DFT-PBEsol gives a neutral Ru vacancy in MgRuAs [Pnma] (24-atom cell, from the pure elements) an E_form of 0.80 eV. DFT-PBEsol predicts that the neutral point defect Sc_{Br} in Fr2ScTlBr6 [Fm-3m, No. 225] (30 atoms per supercell, pure elements as reference) has an E_form of 5.85 eV. DFT (LDA) gives the neutral point defect Bi_{i} in Na2LaBiTe4 [P2/m, No. 10] (32 atoms per supercell, pure elements as reference) (remark: doubtful: it includes the strain energy of another functional's geometry) an E_form of 1.64 eV. vdW-DF2 gives the neutral point defect Ge_{i} in Ge3Si2 [Imm2, No. 44] (in the germanium-rich limit, using a cell of 30 atoms) (remark: doubtful: it includes the strain energy of another functional's geometry) an E_form of 5.44 eV. DFT-HSE06 gives the neutral point defect V_{Na} (site 1 of 2) in K2Na3AuO4 [C2/m, No. 12] (30 atoms per supercell, pure elements as reference) (remark: doubtful: it includes the strain energy of another functional's geometry) an E_form of 3.67 eV. DFT-HSE06 predicts that the neutral point defect S_{Se} in Rb4SSe [P4/mmm, No. 123] (48 atoms per supercell, pure elements as reference) has an E_form of 0.19 eV. DFT-r2SCAN predicts that the neutral point defect Co_{Ru} in Ru4Ir4Co [I4/mmm, No. 139] (27 atoms per supercell, pure elements as reference) has an E_form of 0.49 eV. DFT-HSE06 gives a neutral Ar interstitial in Ba2CuSi2O7 [C2/c] (24-atom cell, from the pure elements) (remark: doubtful: it includes the strain energy of another functional's geometry) an E_form of 2.30 eV.